DFT results

Ti2NiPd3Si2Ge2 (C2) / PET-OMat-S (machine-learned potential) / shear modulus (Hill average) 31.55 GPa / Young's modulus (Hill average) 88.01 GPa / highest zone-centre vibration of the computed cell 455.0 cm⁻¹ / energy of mixing from TiNi2SiGe and TiPd2SiGe in the I4mm structure 12.76 meV/atom / Poisson's ratio (Hill average) 0.395 / longitudinal speed of sound in a polycrystal 4.995 km/s
FeB (Pnma), (001) face, film 5.9 angstroms in thickness / WC / density of states within about 0.2 eV of the Fermi level 0.602 states/eV per atom / spin polarisation near the Fermi level -50.19 % / largest spin moment on one atom 1.858 μB
InGeBr3 (R-3), (10-11) surface, 12.2 Å film / HSEsol / electron affinity 3.3 eV
GaSe, sheet / HSE06 / lattice constant a 3.771 Å / lattice constant b 22.29 Å / height between the outermost atoms 5.239 Å
Sc2SiO5 (I41/amd), neutral missing Sc atom (VSc), calculated in a cell of 32 atoms / r2SCAN / net spin moment of the cell 3 μB / largest spin moment on one atom 0.557 μB
BeSnSb2 (I-42d) / GW (G0W0 from r²SCAN) / computed smallest direct gap 0.779 eV
pyrochlore-type In2Si2O7, Ge dopant on a Si site (GeSi), 1 out of 8 / HSE06 / substitution energy 3.1 eV
MnB (I41/amd) / PBEsol+DMFT / largest lasting moment of a d shell in the paramagnet 1.087 μB / largest instantaneous moment of a d shell 2.150 μB / mass enhancement of the quasiparticles 2.548
β-CuI (P-3m1), sheet, 3 layers thick / HSE06+D3 / ionization potential 5.6 eV [observed: CuI (F-43m): ionisation energy = 6 eV (photoemission threshold)]
Na2ThP2 (P-3m1), As dopant on a P site (AsP), 1 out of 18 / r²SCANh / computed widest gap near the Fermi level 2.171 eV / computed gap between filled and empty levels 2.171 eV
SrBi2Al2O7 (R32) / HSE06 / lattice constant a 5.437 Å / lattice constant c 23.49 Å
ZrCoGa2 (Cmcm), (010) face, film 9.4 angstroms in thickness / r2SCAN / mean distance to the nearest neighbour 2.500 Å / distance between the film's outermost nuclei 7.426 Å / shortest distance between two atoms 2.441 Å